Simulation summary

At the r²SCAN level, BiHg2Ba (Fm-3m, No. 225) shows a √⟨v_F²⟩ of 6.30 10⁵ m/s.
At the HSE06 level, ScCrTeO6 (P-31c) (remark: without scattering by spins) shows a lattice thermal conductivity along the a axis at 300 K from the Boltzmann transport equation with HSE06 of 15.17 W/(m·K), a BTE-calculated LTC along the b axis at 300 K using HSE06 of 15.17 W/(m·K), a lattice thermal conductivity along the c axis at 300 K (BTE, HSE06) of 10.52 W/(m·K), an average lattice thermal conductivity without isotope scattering at 300 K from the Boltzmann transport equation using HSE06 of 13.85 W/(m·K) and a lattice thermal conductivity (LTC) along the highest-LTC direction, HSE06-BTE, 300 K of 15.17 W/(m·K).
At the MPB, on r2SCAN with the gap of HSE06 level, ilmenite-type NbLiO3 (R-3, No. 148) shows a shortest anomalous-dispersion wavelength λ_min of a waveguide of 584 nm.
At the r²SCAN level, Sr2Bi3Nb3O14 (P-1) shows a compression modulus of 62 GPa.
At the r²SCAN level, ZrLi2Cl6 (P-31m, No. 162) shows a crystallographic density Dx of 2.68 g/cm^3, an E_hull (compound itself excluded from the hull) of 30 meV atom⁻¹ and a cohesive energy per atom of 3.93 eV/atom. As measured, ZrLi2Cl6 (phase not stated) has a density of 2.5 g/cm³ (298 K).
According to r2SCAN+rVV10, GaMg2AgS4 (Pmn21, No. 31) has a ΔHf of -1.13 eV/atom.
According to r2SCAN, from the Fermi surface, Zr4NbC5 (I4/mmm) has an average plasma frequency of 4.28 eV.
At the r2SCAN+rVV10, from the optical spectrum level, Y3S4 (C2/m) shows a free-carrier plasma frequency ωp of 3.16 eV.
At the r²SCAN level, Cd4Au4K5 (I4/m, No. 87) shows a volume of 30.1 A^3/atom.
According to r²SCAN, PbHfB2O6 (0001) (R-3, No. 148) (remark: may be polar) has a surface energy γ of 1.65 J m⁻².
According to r²SCAN, the (11-26) surface of Ti3VS6 (R-3) has a work function φ of 4.60 eV.
At the r2SCAN+rVV10 level, SnAg2Rb2Te4 (Ibam, No. 72) shows a compression modulus of 22 GPa.